Calculated properties

a stack of monoclinic ZrO2(010) between TiN(001) electrodes, interface 1 by r2SCAN (remark: one small model of the interface; the same calculation in HSE06 failed its lab check on electron barriers) → metal/oxide valence band offset, EF − EV(oxide) 3.78 eV
stack of monoclinic HfO2(010) between TiN(001) electrodes with 7.5 more O per nm², heterointerface 1 by HSE06 (remark: one small model of the interface; this method failed its lab check on electron barriers) → metal/oxide valence band offset, EF − EV(oxide) 3.45 eV